At the r2SCAN+rVV10 level, an I atom occupying a Te lattice site in α-As₂Te₃ (on the 4i site with 3 As neighbours at a mean 2.82 Å) shows an iodine Bader net charge at a total defect charge of +1 of -0.18 e and an iodine Bader net charge at a total defect charge of -1 of -0.40 e.